{"compound": "Na3AsS3 (sodium thioarsenite)", "space_group": "P2_13", "system": "small electron polaron", "method": "r2SCAN", "trapping energy [eV]": 0.75, "level below conduction band [eV]": 2.18, "distortion energy [eV]": 1.43}
{"compound": "InSbO4 (indium antimonate)", "space_group": "P2_1/c", "system": "self-trapped hole (STH)", "method": "r2SCAN", "trapping energy [eV]": 0.34, "level above valence band [eV]": 1.34, "distortion energy [eV]": 1.00, "hopping barrier [eV]": 0.16}
{"compound": "orthorhombic calcium stannate", "system": "self-trapped hole (STH)", "method": "r2SCAN", "trapping energy [eV]": 0.58, "level above valence band [eV]": 1.68, "distortion energy [eV]": 1.10, "hopping barrier [eV]": 0.07}
{"compound": "CaTa2O(P4O13)(P2O7)", "space_group": "C2/m", "system": "small electron polaron", "method": "r2SCAN", "trapping energy [eV]": 0.63, "level below conduction band [eV]": 1.55, "distortion energy [eV]": 0.92, "hopping barrier [eV]": 0.10}
{"compound": "Cu2ZnSiTe3S", "space_group": "Cm", "system": "self-trapped hole", "method": "r2SCAN", "remark": "no self-trapped carrier was found", "trapping energy [eV]": 0.00}
{"compound": "α-BaZn2As2", "space_group": "Pnma", "system": "self-trapped electron", "method": "r2SCAN", "remark": "no self-trapped carrier was found", "trapping energy [eV]": 0.00}
{"compound": "SrAgAsO4", "space_group": "Cmcm", "system": "small electron polaron", "method": "r2SCAN", "remark": "no self-trapped carrier was found", "trapping energy [eV]": 0.00}
{"compound": "Au2O3 (gold(III) oxide)", "space_group": "Fdd2", "system": "small electron polaron", "method": "r2SCAN", "remark": "no self-trapped carrier was found", "trapping energy [eV]": 0.00}
{"compound": "Cd4TeSe3", "space_group": "R3m", "system": "self-trapped hole (STH)", "method": "r²SCAN+rVV10", "remark": "no self-trapped carrier was found", "trapping energy [eV]": 0.00}
{"compound": "CaCuSF", "space_group": "P4/nmm", "system": "small electron polaron", "method": "r2SCAN", "remark": "no self-trapped carrier was found", "trapping energy [eV]": 0.00}
{"compound": "OsTe2 (osmium ditelluride)", "space_group": "Pnnm", "system": "small electron polaron", "method": "r2SCAN", "remark": "no self-trapped carrier was found", "trapping energy [eV]": 0.00}
{"compound": "Na8GeAs4", "space_group": "Fd-3m", "system": "self-trapped hole (STH)", "method": "r2SCAN", "trapping energy [eV]": 0.11}
{"compound": "GaAl4P5", "space_group": "Imm2", "system": "self-trapped hole (STH)", "method": "r2SCAN", "remark": "no self-trapped carrier was found", "trapping energy [eV]": 0.00}
{"compound": "CuC2N3", "space_group": "Cmcm", "system": "self-trapped electron", "method": "r²SCAN+rVV10", "remark": "no self-trapped carrier was found", "trapping energy [eV]": 0.00}
{"compound": "TlNdS2", "space_group": "R-3m", "system": "self-trapped electron", "method": "r²SCAN+rVV10", "remark": "no self-trapped carrier was found", "trapping energy [eV]": 0.00}
{"compound": "C10H12CdN4O4", "space_group": "P-1", "system": "small electron polaron", "method": "r²SCAN+rVV10", "trapping energy [eV]": 0.33, "level below conduction band [eV]": 1.28, "distortion energy [eV]": 0.95, "hopping barrier [eV]": 0.19}
{"compound": "Ba3(VO)2(PO4)4", "space_group": "P-1", "system": "self-trapped hole (STH)", "method": "r2SCAN", "trapping energy [eV]": 0.83, "level above valence band [eV]": 2.01, "distortion energy [eV]": 1.18}
{"compound": "HfAs8O18", "space_group": "C2/c", "system": "self-trapped hole", "method": "r2SCAN", "trapping energy [eV]": 0.70, "level above valence band [eV]": 1.88, "distortion energy [eV]": 1.18, "hopping barrier [eV]": 0.37}
{"compound": "Al2TeSe2", "space_group": "I4_1md", "system": "self-trapped hole (STH)", "method": "r²SCAN+rVV10", "trapping energy [eV]": 0.09, "level above valence band [eV]": 0.33, "distortion energy [eV]": 0.24}
{"compound": "Cu2InAlTe4", "space_group": "I-42m", "system": "small electron polaron", "method": "r²SCAN+rVV10", "remark": "no self-trapped carrier was found", "trapping energy [eV]": 0.00}
{"compound": "AgInP2Se6", "space_group": "P-31c", "system": "self-trapped hole (STH)", "method": "r²SCAN+rVV10", "trapping energy [eV]": 0.06, "level above valence band [eV]": 0.32, "distortion energy [eV]": 0.26}
{"compound": "B2AsP", "space_group": "P-4m2", "system": "self-trapped electron", "method": "r2SCAN", "remark": "no self-trapped carrier was found", "trapping energy [eV]": 0.00}
{"compound": "BaGa(BO3)F2", "space_group": "P6_3/m", "system": "self-trapped hole (STH)", "method": "r2SCAN", "trapping energy [eV]": 1.03, "level above valence band [eV]": 2.63, "distortion energy [eV]": 1.60, "hopping barrier [eV]": 0.30}
{"compound": "rocksalt magnesium sulfide", "system": "small electron polaron", "method": "r2SCAN", "remark": "no self-trapped carrier was found", "trapping energy [eV]": 0.00}